crystal	space group	case	theory	remark	result
MgScZrIr	F-43m, No. 216	(110) face, 4.7 Å thick layer	GGA-PBEsol	-	work function 3.83 eV
CsRb4I5	R-3m, No. 166	-	PET-OMat-S (machine-learned potential)	-	volume 54.1 Å³/atom
AsP	P3m1, No. 156	V_As^{0} center, arsenic-rich, 36 atoms/cell	SCAN+rVV10	doubtful: it includes the strain energy of another functional's geometry	defect formation energy 2.30 eV
rock-salt HfC	Fm-3m, No. 225	Cr_Hf center, sublattice concentration 1/16	mBEEF	-	density of states within about 0.4 eV of the Fermi level 0.188 states/eV per atom; spin polarisation near the Fermi level 33.68 %; largest spin moment on one atom 2.551 μB
IrRhNi2Al4	R-3m	-	GGA-PBEsol	-	elastic constant C33 352.1 GPa; elastic constant C44 40.07 GPa; Poisson's ratio (Hill average) 0.410; longitudinal speed of sound in a polycrystal 5.382 km/s; transverse speed of sound in a polycrystal 2.103 km/s; elastic Debye temperature 304.6 K
Sc5Ni2Sn	Fmmm, No. 69	-	DFT-LDA	-	density of states within about 0.4 eV of the Fermi level 1.218 states/eV per atom
Sr2Zn4GeSi3	P-4m2, No. 115	Si_Zn^{0} center (site 3 of 3), periodic cell with 30 atoms	r2SCAN meta-GGA	-	mean outward shift of the defect site's first shell of neighbours -0.017 Å; largest shift of a host atom 0.104 Å
Ag2SiTe3	P2_1/c, No. 14	(010) face, 7.3 Å thick layer	WC	doubtful: it includes the strain energy of another functional's geometry	surface energy 0.22 J/m2
Au2Cu3InSn6	R-3, No. 148	In_Au^{0} center, periodic cell with 24 atoms	r2SCAN meta-GGA	-	mean outward shift of the defect site's first shell of neighbours 0.089 Å; largest shift of a host atom 0.130 Å
ZrNbAl4	F-43m, No. 216	Hf_Zr center, sublattice concentration 1/4	HSE12	-	density of states within about 0.4 eV of the Fermi level 0.312 states/eV per atom
CuMn5S8	I-4m2	Ge substituting for Mn (4-fold site), 1 in 10	HSE06 hybrid DFT	doubtful: it includes the strain energy of another functional's geometry	substitution energy 3.36 eV
CoMnO3	R-3	neutral Mn interstitial, 40-atom cell, from the pure elements	r2SCAN+rVV10	doubtful: it includes the strain energy of another functional's geometry	defect formation energy 0.97 eV